FePdPt2 [P4/mmm], under uniaxial strain of +1.5% in the [110] direction / EAM (force field) / ΔE vs. the undeformed cell 1.993 meV atom⁻¹ / uniaxial stress σ (positive in tension) 3.014 GPa